- (2×1) Ge(100) with one fluorine atom chemisorbed on each atom of the surface dimers, etch step (*Ge)2(*GeF)GeF + HCl(g) → (*Ge)2GeClF + *GeHF (HCl breaking the Ge-Ge dimer bond), 1.28 nm² cell: r²SCAN+rVV10 Ge-Cl distance at the transition state (a bond that the reaction forms) 2.50 Å, Ge-H distance at the transition state (a bond that the reaction forms) 2.40 Å, scissile Cl–H bond length in the transition structure 1.33 Å, scissile Ge–Ge bond length in the transition-state geometry 3.23 Å, lower limit of the transition-state imaginary vibrational frequency 216 cm^-1